DFT results

compound & system & functional & remark & result \\
\hline
shorted capacitor of polar (Pca21) Hf0.5Zr0.5O2 (001) on Ti-ended TiN(111) and under Nb-ended NbN(111) & 8 cation planes thick, ordered alloy, rock-salt TiN and rock-salt NbN strained to fit the film, abrupt single-domain model, polarization counted from cubic fluorite, polarized away from the top interface & PBEsol with a finer k-mesh on r²SCAN+rVV10 geometries & the same calculation in HSE06 missed its lab check; an electrode reconstructed; the film became distorted at an interface & electron barrier Φ$_e$ at the interface with negative bound polarization charge 0.84 eV; n-type Schottky barrier with polarisation pointing towards the interface 0.30 eV; p-type SBH (polarization away from the interface) 3.17 eV; p-type SBH (polarization into the interface) 3.71 eV \\
shorted FeCAP made of (001)-oriented Pca21 ZrO$_2$ and (111)-oriented, titanium-terminated TiN electrodes & 8 cation planes thick, rock-salt TiN strained to fit the film, abrupt single-domain model, polarization counted from cubic fluorite, with 1/2 N added for each outermost cation at its top interface, polarized away from the top interface & r²SCAN+rVV10 & the same calculation in HSE06 missed its lab check; a band edge is near the Fermi level in r2SCAN+rVV10, so carriers may spill into the film; electrons in the film probably pin an interface's barrier & electron barrier Φ$_e$ at the interface with negative bound polarization charge 0.93 eV; n-type Schottky barrier with polarisation pointing towards the interface 0.26 eV; p-type SBH (polarization away from the interface) 3.50 eV; p-type SBH (polarization into the interface) 4.17 eV \\
FE KNbO$_3$ (tetragonal, P4mm, (001) orientation) between the Rh-terminated faces of two RhAl(001) electrodes shorted together & N = 16 cation planes, terminations NbO$_2$ (bottom) and KO (top), RhAl electrodes, CsCl structure, in-plane lattice set by the film, sharp interfaces, single domain, P toward the top interface & PBEsol with a finer k-mesh on r²SCAN+rVV10 geometries & the same calculation in HSE06 missed its lab check; the electrode is strained by up to 5.6%; sensitive to the k-mesh; carriers spilled into the film in r2SCAN+rVV10, so barriers and fields reflect a pinned band edge, not the interface & electron barrier Φ$_e$ at the interface with negative bound polarization charge -0.06 eV; n-type Schottky barrier with polarisation pointing towards the interface -0.10 eV; p-type SBH (polarization away from the interface) 1.61 eV; p-type SBH (polarization into the interface) 1.65 eV \\
polar tetragonal (P4mm) PbTiO$_3$(001) slab between the (001) faces of two short-circuited gold electrodes & TiO$_2$-terminated bottom, PbO-terminated top, 16 cation monolayers, fcc Au electrodes strained to match the film, abrupt single-domain supercell, polarization pointing toward the top electrode & RPBE on r²SCAN+rVV10 geometries & the same calculation in HSE06 missed its lab check; the electrode is strained by up to 5.7%; a band edge may be pinned at the Fermi level & electron barrier Φ$_e$ at the interface with negative bound polarization charge 1.04 eV; n-type Schottky barrier with polarisation pointing towards the interface 0.27 eV; p-type SBH (polarization away from the interface) 0.70 eV; p-type SBH (polarization into the interface) 1.46 eV \\
wurtzite-phase Al$_{0.67}$Sc$_{0.33}$N(0001) layer between two molybdenum (110) contacts held at the same potential & 8 cation planes thick, ordered alloy with zigzag chains of the rarer cation, bcc Mo strained to fit the film, single domain, with In in place of all the outermost cations at its top interface, polarized away from the top interface & RPBE on r²SCAN+rVV10 geometries & the same calculation in HSE06 missed its lab check; an interface reacted & electron barrier Φ$_e$ at the interface with negative bound polarization charge 1.29 eV; n-type Schottky barrier with polarisation pointing towards the interface 1.20 eV; p-type SBH (polarization away from the interface) 1.57 eV; p-type SBH (polarization into the interface) 1.65 eV \\
shorted capacitor of wurtzite Al0.67Sc0.33N (0001) on Mo(110) and under Ru(0001) & 8 cation planes thick, ordered alloy with zigzag chains of the rarer cation, bcc Mo and hcp Ru strained to fit the film, abrupt single-domain model, polarized toward the top interface & RPBE on r²SCAN+rVV10 geometries & the same calculation in HSE06 missed its lab check & electron barrier Φ$_e$ at the interface with negative bound polarization charge 0.93 eV; n-type Schottky barrier with polarisation pointing towards the interface 1.44 eV; p-type SBH (polarization away from the interface) 2.08 eV; p-type SBH (polarization into the interface) 1.58 eV \\
polar tetragonal (P4mm) PbZr$_{0.5}$Ti$_{0.5}$O$_3$(001) slab between the (001) faces of two short-circuited gold electrodes & 16 cation planes thick, ending in (Zr,Ti)O2 below and PbO above, ordered alloy, fcc Au strained to fit the film, abrupt single-domain model, polarized away from the top interface & r²SCAN+rVV10 & the same calculation in HSE06 missed its lab check; sensitive to the k-mesh & electron barrier Φ$_e$ at the interface with negative bound polarization charge 2.37 eV; n-type Schottky barrier with polarisation pointing towards the interface 0.75 eV; p-type SBH (polarization away from the interface) 0.46 eV; p-type SBH (polarization into the interface) 2.08 eV \\
shorted metal-ferroelectric-metal structure of Pca2_1 ZrO$_2$(111) with Ru(0001) as top and bottom electrodes & 6 cation planes thick, hcp Ru strained to fit the film, abrupt single-domain model, polarization counted from cubic fluorite, with 1/2 O removed and 1/2 N added for each outermost cation at its top interface, polarized away from the top interface & r²SCAN+rVV10 & the same calculation in HSE06 missed its lab check & electron barrier Φ$_e$ at the interface with negative bound polarization charge 1.54 eV; n-type Schottky barrier with polarisation pointing towards the interface 1.86 eV; p-type SBH (polarization away from the interface) 2.85 eV; p-type SBH (polarization into the interface) 2.52 eV \\
a shorted capacitor of polar (Pca21) Hf0.5Zr0.5O2 (001) between Si-ended CoSi2(001) electrodes & 8 cation planes thick, ordered alloy, fluorite-type CoSi2 strained to fit the film, abrupt single-domain model, polarization counted from cubic fluorite, with 1/2 O removed and 1/2 F added for each outermost cation at its top interface, polarized away from the top interface & LDA on r²SCAN+rVV10 geometries & the same calculation in HSE06 missed its lab check; the electrode is strained by up to 5.1% & electron barrier Φ$_e$ at the interface with negative bound polarization charge 0.90 eV; n-type Schottky barrier with polarisation pointing towards the interface 1.22 eV; p-type SBH (polarization away from the interface) 3.08 eV; p-type SBH (polarization into the interface) 2.76 eV \\
a shorted capacitor of tetragonal (P4mm) BaTiO3 (001) on SrO-ended SrRuO3(001) and under Al(001) & 17 cation planes thick, ending in TiO2, cubic perovskite SrRuO3 and fcc Al strained to fit the film, abrupt single-domain model, polarized away from the top interface, reached by spontaneous reversal from the opposite polarity & r²SCAN+rVV10 & the same calculation in HSE06 missed its lab check; an electrode reconstructed; carriers spilled into the film in r2SCAN+rVV10, so barriers and fields reflect a pinned band edge, not the interface & electron barrier Φ$_e$ at the interface with negative bound polarization charge -0.32 eV; n-type Schottky barrier with polarisation pointing towards the interface 0.10 eV; p-type SBH (polarization away from the interface) 2.55 eV; p-type SBH (polarization into the interface) 2.13 eV \\
shorted capacitor of tetragonal (P4mm) BaTiO3 (001) on SrO-ended SrRuO3(001) and under TiN(001) & 17 cation planes thick, ending in TiO2, cubic perovskite SrRuO3 and rock-salt TiN strained to fit the film, abrupt single-domain model, polarized away from the top interface & PBEsol on r²SCAN+rVV10 geometries & the same calculation in HSE06 missed its lab check; the top electrode is strained by up to 6.1%; sensitive to the k-mesh; sensitive to spin; a band edge is near the Fermi level in r2SCAN+rVV10, so carriers may spill into the film; electrons in the film probably pin an interface's barrier & electron barrier Φ$_e$ at the interface with negative bound polarization charge 0.01 eV; n-type Schottky barrier with polarisation pointing towards the interface -0.02 eV; p-type SBH (polarization away from the interface) 1.82 eV; p-type SBH (polarization into the interface) 1.85 eV \\
shorted FeCAP made of (001)-oriented Pca21 Hf$_{0.5}$Zr$_{0.5}$O$_2$ and (111)-oriented, titanium-terminated TiN electrodes & monodomain ordered-alloy film 8 cation layers thick, rock-salt TiN strained into registry with it, atomically sharp interfaces, cubic fluorite taken as zero polarization, O added to the top interface at 1/6 per outermost cation, P$_{up}$ state (toward the top electrode) & RPBE on r²SCAN+rVV10 geometries & the same calculation in HSE06 missed its lab check; sensitive to spin & electron barrier Φ$_e$ at the interface with negative bound polarization charge 0.84 eV; n-type Schottky barrier with polarisation pointing towards the interface 0.65 eV \\
a shorted capacitor of wurtzite AlN (0001) between Ru(0001) electrodes & 8 cation planes thick, hcp Ru strained to fit the film, abrupt single-domain model, with 2/3 N added for each outermost cation at its top interface, polarized away from the top interface & r²SCAN+rVV10 & the same calculation in HSE06 missed its lab check & electron barrier Φ$_e$ at the interface with negative bound polarization charge 1.83 eV; n-type Schottky barrier with polarisation pointing towards the interface 3.14 eV; p-type SBH (polarization away from the interface) 3.13 eV; p-type SBH (polarization into the interface) 1.82 eV \\
wurtzite Al$_{0.86}$Sc$_{0.14}$N(0001) film sandwiched between N-terminated NbN(111) electrodes under short-circuit conditions & 8-cation-layer film, minority cations ordered in zigzag chains, rocksalt NbN electrodes strained to the film lattice, monodomain & LDA on r²SCAN+rVV10 geometries & the same calculation in HSE06 missed its lab check; an electrode reconstructed; an interface reacted & electron barrier Φ$_e$ at the interface with negative bound polarization charge 2.69 eV; n-type Schottky barrier with polarisation pointing towards the interface 2.13 eV; p-type SBH (polarization away from the interface) 0.39 eV; p-type SBH (polarization into the interface) 0.95 eV \\
(100) slab of the tetragonal P42/nmc polymorph of HfO$_2$ between short-circuited Rh(110) capacitor plates & 8 cation monolayers, lattice of the polar phase, pc indices, fourfold axis in the plane, pointing along the polar phase's long axis, fcc Rh pseudomorphically strained to the film, abrupt interfaces, one domain & LDA on r²SCAN+rVV10 geometries & the same calculation in HSE06 missed its lab check & (φ$_n$,top + φ$_n$,bottom)/2 1.85 eV; p-type SBH (average of both contacts) 2.64 eV \\
short-circuited metal-ferroelectric-metal capacitor with (001)-oriented Pca21 Hf$_{0.5}$Zr$_{0.5}$O$_2$ and ZrN(110) electrodes & 8 cation layers, ordered alloy, rock-salt ZrN strained to match the film, abrupt interfaces, single domain, polarization referenced to cubic fluorite & PBEsol on r²SCAN+rVV10 geometries & the same calculation in HSE06 missed its lab check; the electrode is strained by up to 6.4%; an electrode reconstructed & electron barrier Φ$_e$ at the interface with negative bound polarization charge 0.94 eV; n-type Schottky barrier with polarisation pointing towards the interface 0.70 eV; p-type SBH (polarization away from the interface) 3.10 eV; p-type SBH (polarization into the interface) 3.34 eV \\